Computed values

crystal & symmetry & case & method & remark & result \\
\hline
amorphous In-Ga-Zn-O (In:Ga:Zn = 1:3:6) & - & O atom (neighbours Zn at 1.82 Å (which has 3 O), Zn at 1.87 Å (3 O), Zn at 1.88 Å (4 O); 3.6 Å from the defect) at an O vacancy (charge +1; the missing O was bonded to 1 Ga and 3 Zn; nearest metals Zn at 1.7 Å, Zn at 1.9 Å, Zn at 2.2 Å, Zn at 2.9 Å and Ga at 2.9 Å) & HSE06 on r²SCAN geometries & a learned potential made the glass; this form is never the stable one in HSE06 & local s spin magnetization inside the PAW sphere 0.003 electrons; α minus β p-electron population in the atom's PAW sphere 0.030 electrons \\
Cu(CH3C(O)CHC(CH2)O)(acac) adsorbed on Cu(111) & - & acac: acetylacetonate & r²SCAN+rVV10//rev-vdW-DF2 & the same calculation in rev-vdW-DF2 missed its lab check & formation energy taking Cu(s), CH4(g), H2O(g) and H2(g) as the reference states 11.30 eV \\
hydrogenated amorphous silicon nitride (SiN:H) with 20% H (modelled as Si44N62H26) & - & reaction Si-N + H2O → Si-OH + H-N of one molecule with one Si-N bond, at one 1.8 Å bond picked as typical, with the attacked Si bonded to 4 N, and the leaving N to 3 Si at angles of 113° and 140° to the bond & rev-vdW-DF2 on r²SCAN+rVV10 geometries & barely checked against measurements; the glass is a bond-switching model; probably about 0.2 eV too low, to judge by coupled cluster on molecules; the attacked bond doesn't fully break; includes a lasting rearrangement of the glass & energy of the transition state with respect to the separated reactants (free molecule and glass) 1.97 eV \\
an isolated pair of neutral Ar and Zn atoms & - & lowest electronic state found, relative to the separate atoms & scalar-relativistic MP2 & not checked against measurements & interaction energy ΔE_int at 3 Å 0.113 eV; interaction energy ΔE_int at 3.25 Å 0.034 eV; interaction energy ΔE_int at 3.5 Å -0.001 eV \\
isolated Pt adatom on the clean, Ti-terminated TiN(111) surface & - & - & r²SCAN+rVV10 & this method missed its lab check on metal adatoms; the program warned about an electronic state; the slab's magnetism may be an artefact & Ead, free-atom reference (negative for exothermic adsorption) -7.127 eV \\
isolated Mn⁰–Rb⁰ atom pair & - & lowest state found, E(AB) − E(A) − E(B) & scalar-relativistic ωB97M-V & not checked against measurements & interaction energy ΔE_int at 0.25 Å 9586.8 eV; interaction energy ΔE_int at 0.3 Å 6336.2 eV; interaction energy ΔE_int at 0.35 Å 4269.4 eV; interaction energy ΔE_int at 0.4 Å 2922.7 eV; interaction energy ΔE_int at 0.45 Å 2079.9 eV; interaction energy ΔE_int at 0.5 Å 1529.7 eV \\
Al3Os2 & I4/mmm, tetragonal & cell and coordinates from the r²SCAN meta-GGA & HSE06 + Boltzmann transport with a constant mean free path & the same calculation in r2SCAN missed its lab check; so anisotropic that a polycrystal's value can lie far from the mean & single-band carrier concentration at 295 K from the absolute value of the mean RH 2.16 ×10²² cm⁻³; μH/λ at 295 K (mean free path λ in nm) 1.63 cm²/Vs \\
O2/H(1 ML, fcc)/Ru(0001) & - & associative (non-dissociative) adsorption at 0.99 nm⁻² & rev-vdW-DF2 & not checked against measurements; at best metastable, as a reacted form is lower in r2SCAN+rVV10; a bond of the surface opens & binding energy to the surface (negative if bound) -0.74 eV \\